DFT results

CuGaSe₄Si in I4̄, tetragonal; r²SCAN+rVV10; density: 5.09 g/cm3; atomization energy per atom: 3.77 eV per atom [experiment: CuGaSe4Si (tetragonal): density 4.74 g/cm³]
BF3 in R-3c; r²SCAN+D4; density: 2.26 g/cm3; formation energy ΔEcp relative to the most competing phases: 8 meV per atom [experiment: BF3 (phase not stated): density 1.87 g/cm³ (143 K, solid, relative density)]
HoS₂Zr in P6₃/mmc, hexagonal; PBE; density: 6.86 g/cm3; formation energy ΔEcp relative to the most competing phases: 107 meV per atom; density of states at the Fermi level: 0.52 per eV per atom
CsHfKTe₃ in Cmcm, orthorhombic; PBE; density: 4.07 g/cm3; formation energy ΔEcp relative to the most competing phases: 20 meV per atom; atomization energy per atom: 3.49 eV per atom